Calculated properties

r2SCAN run on VCuAu (space group Ama2) finished: D(E) averaged from about 0.4 eV below to about 0.4 eV above E_F = 0.763 states/eV per atom